Simulation summary

AgPb4O4Cl [P4/n], (001) surface plane, top layer half a layer of Cl, then 4 Pb; r2SCAN+rVV10; surface energy 0.31 J/m2
CoAl6Si2 [P-62m], (10-10) surface plane, top layer Al, then Si; r2SCAN; surface energy 0.92 J/m2
Ca2Pt2Ge [C2/c], (11-1) surface plane, top layer CaGe, then Pt; r2SCAN; surface energy 0.94 J/m2
BaAs3 [C2/m], (110) surface, ending in As over Ba; r2SCAN+rVV10; surface energy 0.81 J/m2
KAgF4 [I4/mcm], (100) surface plane, top layer 2 F, then KAg; r2SCAN; surface energy 0.23 J/m2
Yb3Pd2Ga9 [Immm], (001) surface, ending in Yb over 2 Ga; r2SCAN; surface energy 1.13 J/m2
La2Si3O9 [C2/m], (100) surface plane, top layer O, then LaO; r2SCAN; surface energy 1.36 J/m2
tetragonal GeP [I4mm], (110) surface, ending in GeP over GeP; r2SCAN; surface energy 0.56 J/m2
wurtzite CdSe, (11-20) surface plane, top layer CdSe, then CdSe; r2SCAN+rVV10; surface energy 0.43 J/m2
La4Se3S [Cmmm], (110) surface plane, top layer half a layer of Se, then 2 La; r2SCAN+rVV10; surface energy 1.29 J/m2
Sm3Os [Pnma], (001) surface plane, top layer 2 Sm, then Sm; r2SCAN; surface energy 1.19 J/m2
LuWO4 [P2/c], (010) surface plane, top layer 2 O, then Lu; r2SCAN+U; surface energy 0.97 J/m2